DFT results

| crystal | space group | case | theory | result |
|---|---|---|---|---|
| B2 ZrOs | - | - | DFT-LDA | density ρ 13.93 g/cm3; energy above the lowest-energy combination of other phases -102 meV atom⁻¹; density of states at the Fermi level 0.22 per eV per atom |
| Gd7Ni8AlO16 | P-1, #2 | - | HSE | density ρ 6.32 g/cm3; energy above the lowest-energy combination of other phases 176 meV atom⁻¹ |
| MgCdSn2P4 | I-4, #82 | - | r²SCAN+rVV10 | particle elongation (Gibbs–Wulff construction) 1.03; equilibrium morphology flatness 1; fraction of the Wulff shape covered by the predominant {hkl} family 27 %; Wulff-averaged surface energy 0.91 J/m2; formation energy E_f of 5 nm NPs -0.110 eV/atom; particle sphericity from the Wulff construction 0.97 |
| CuAu8 | I4/mmm, #139 | (110) face | r²SCAN | surface energy 0.99 J/m2 |
| BaCaSn2 | Cmcm | (130) surface | r²SCAN | surface energy 0.59 J/m2 |
| Sr6P3N | R-3, #148 | - | DD-r²SCANH with spin-orbit coupling | theoretical bandgap 1.99 eV |
| Sr16Ni15RhO48 | Cm, #8 | (20-1) face | r²SCAN+U | surface energy 0.76 J/m2 |
| tetragonal Mn2B | I4/mcm | - | r²SCAN | largest local moment 2.62 μ_B; net magnetization 0.03 T; absolute DOS spin polarization at E_F 39 %; ferromagnetic stabilization energy relative to the lowest competing magnetic order -276.8 meV per magnetic atom |